First-principles data

Task: estimate the r2SCAN result for the (0001) surface of Ti2PbC (P63/mmc).
Answer: surface energy 1.36 J/m²

Q: What does r2SCAN give for Sn4AlGa7Mg4N16(101) surface (I-4) (remark: may be polar)?
A: The surface energy is 2.27 J/m².